NbMo3Se7Te (P1), Sc substituting for Mo (next to 5 Se and 1 Te), 1 in 6 by r2SCAN+D3(BJ) -> lattice constant a 3.420 Å, lattice constant b 5.947 Å, lattice constant c 13.43 Å, mean distance from the doped site to its 6 nearest neighbours 2.661 Å, change in volume per atom 2.820 %
(0001) MgNiO3 surface (R-3), 13.5 Å film by rVV10 -> ionization potential 6.7 eV
CuCoGaO4 (Imma) by r2SCAN (remark: not the ground state) -> lattice constant a 5.824 Å, lattice constant b 5.850 Å, lattice constant c 8.352 Å
YInSe2 (R-3m) by PET-OMAD-S (machine-learned potential) -> bulk modulus 40 GPa
RhPdCuIn (F-43m), neutral Rh-on-Cu antisite (RhCu), 32-atom cell, from the pure elements by HSE06 (remark: doubtful: it includes the strain energy of another functional's geometry) -> formation energy 1.2 eV
Li2LaAlO4 (I-42m), Zn-on-Li substitution (ZnLi), 1 in 8 by r2SCAN+D3(BJ)-ATM (remark: doubtful: the cells may be in different spin or electronic states, so their differences needn't come from the stated change) -> computed widest gap near the Fermi level 4.232 eV
Pt5InBi (P4/mmm), Cd-on-Bi substitution (CdBi), 1 in 4 by r2SCAN -> lattice constant a 3.992 Å, lattice constant c 7.924 Å, mean distance from the doped site to its 8 nearest neighbours 2.781 Å, change in volume per atom -0.737 %
CuInHfO4 (Pmc21) by WC -> density of states within about 0.4 eV of the Fermi level 0.210 states/eV per atom
HfZr5N6 (P-6m2), neutral Zr vacancy (VZr) (site 3 of 3), 48-atom cell by BEEF-vdW -> density of states within about 0.4 eV of the Fermi level 0.269 states/eV per atom
Sc5SeS5 (P-1) by r2SCAN -> lattice constant a 5.245 Å, lattice constant b 6.400 Å, lattice constant c 7.417 Å
CaCu2Bi2O4Se2 (I4/mmm), neutral Bi vacancy (VBi), 33-atom cell by r2SCAN+D3(BJ) -> density of states within about 0.4 eV of the Fermi level 0.695 states/eV per atom
(11-20) CdHg3Se2Te2 surface (R3m), 11.2 Å film by r2SCAN -> computed smallest direct gap 0.775 eV
InBiO2 (R-3m) by TM (remark: doubtful) -> density of states within about 0.4 eV of the Fermi level 0.199 states/eV per atom
(11-20) AgMnSe2 surface (R3m), 7.3 Å film by PBEsol (remark: not the ground state) -> electron affinity 4.9 eV
(11-20) In2Al3P3Sb2 surface (R3m), 8.3 Å film by HLE16 -> electron affinity 4.4 eV
ZrTaIr6 (P4/mmm), neutral Zr-on-Ir antisite (ZrIr) (site 1 of 2), 32-atom cell by HSE06 -> density of states within about 0.4 eV of the Fermi level 0.337 states/eV per atom
(110) Zr3GaN surface (Cmcm), 9.7 Å film by PBEsol -> surface energy 2.3 J/m²
HfZr2TaS8 (C2/m), Bi-on-S substitution (BiS) (site 3 of 4), 1 in 16 by rVV10 -> density of states within about 0.4 eV of the Fermi level 0.407 states/eV per atom
MAX-phase Zr2InN by PBEsol -> density of states within about 0.4 eV of the Fermi level 0.406 states/eV per atom
ZnAl5 (P2/m) by LDA -> volume 16 Å³ per atom
(11-20) SrHSBr surface (P63mc), 7.0 Å film by HSE06 -> electron affinity 1.8 eV
RbBeCl3 (C2/m) by HSE12 -> computed widest gap near the Fermi level 7.301 eV, computed gap between filled and empty levels 7.301 eV
Mg2WRh3 (P4/mmm), neutral Mg vacancy, 24-atom cell, from the pure elements by r2SCAN+rVV10 (remark: doubtful: it includes the strain energy of another functional's geometry) -> formation energy 2.9 eV
(100) LaTi2Rh2 surface (I4/mmm), 6.4 Å film by PBEsol -> density of states within about 0.2 eV of the Fermi level 1.407 states/eV per atom